Calculated properties

wurtzite AlN (P6$_3$mc, No. 186), Sc-Ti pair (ScAl–TiAl), charge -1, spin 1, about Cs symmetry, nucleus: Al with 4 N at 1.84 to 1.90 Å, 3.16 Å from the atom with the most spin, mean of 2 alike / HSE06 (remark: the isotropic part lacks core polarization) / smallest-magnitude principal value of the ²⁷Al hyperfine tensor 4.19 MHz / intermediate-magnitude principal component of A(²⁷Al) 4.66 MHz / aluminum-27 A-tensor principal value with the largest magnitude 6.14 MHz